Task: estimate the DFT-r2SCAN result for Ir2NbTi [P4/mmm, no. 123].
Answer: V/N 15.4 Å³ per atom

Q: What does DFT-r2SCAN give for V6GeP [Pm-3, no. 200]?
A: The Re(ε) at 633 nm is 4.7 and the imaginary part of the relative permittivity at 633 nm is 34.

Q: What does r2SCAN+U give for Fe4Mn5O12 [P-1, no. 2]?
A: The 300 K effective density of valence-band states N_V is 2.5e+20 per cm³, the energy separation to the next valence band of the same spin is 0.01 eV and the absolute energy difference between the majority- and minority-spin VBMs is 0.85 eV.

Q: What does DFT-r2SCAN give for RhNbB3 [Cmcm, no. 63]?
A: The CIELAB lightness L* is 79, the CIELAB a* is -3, the yellowness (b*) is 3 and the chroma in the CIE L*a*b* colour space is 4.